Calculated properties

formula	space group	system	theory	remark	workfunction [eV]
W2MoVO8(0 1 0) surface	Cmmm, #65	10.2 Å thick film	r²SCAN	doubtful	4.7
Ta4W(1 0 0) surface	I4/m, #87	10.9 Å thick film	PBEsol	-	4.1
FeCu8	I4/mmm	(110) surface, 10.7 Å film	HSE12	not the ground state	4.3
AgCu2Sn4	-	thin (10-11)-oriented layer, slab thickness of about 7 Å, surface indexed in the ordered cell	r²SCAN	-	4.3
Pt3Pd2	-	(110) film, about 8 Å thick ({100} on the underlying cubic axes), with Au for the outermost Pd	PBEsol	-	5.6
BaPdSiGe2(1 0 0) surface	I4mm, #107	9.0 Å thick film	HSE06	-	3.6
Ag3Al5(0 1 0) surface	Cm, #8	4.4 Å thick film	PBEsol	-	4.4
Y8Zn2In	C2/m	(110) surface, 14.4 Å film	r²SCAN+rVV10	-	2.9
MgIn2As2	-	(10-10) film, about 10 Å thick (on the ordered crystal's own axes), with Al for the outermost In	r²SCAN	-	4.8
TiIrAu	-	thin (100)-oriented layer, slab thickness of about 13 Å, surface indexed in the ordered cell	LDA	-	4.8
L10 VRh(1 1 0) surface	-	15.3 Å thick film	HSE06	-	4.6
LaRhIn(10-10) surface	P-62m, #189	6.5 Å thick film	r²SCAN+D3(BJ)	-	2.8
Ta2Pt(1 0 0) surface	I4/mcm, #140	12.7 Å thick film	r²SCAN	-	3.9
Ta4WMo(1 1 0) surface	P4/mmm, #123	9.1 Å thick film	r²SCAN+SOC	-	4.8
Y2Hf2N3(0 1 0) surface	C2/m, #12	6.7 Å thick film	HSE06	-	2.9
Zr2In(0 0 1) surface	C2/m, #12	13.8 Å thick film	HSE03	-	3.6